DFT results

With DD-RSH-CAM, we obtain for C on O's site in ZrO2 (space group P42/nmc) a C–O nearest-neighbour bond length for charge +6 of 1.26 Å, a C displacement from the ideal lattice site, charge state +6 of 1.85 Å, a C–Zr nearest-neighbour bond length for charge -2 of 2.07 Å and a C displacement from the ideal lattice site, charge state -2 of 0.17 Å.